Computed values

We ran MACE-MPA-0 (machine-learned potential) on AgZn3 (P-6m2) and found that its cell volume per atom is 15.8 A^3/atom.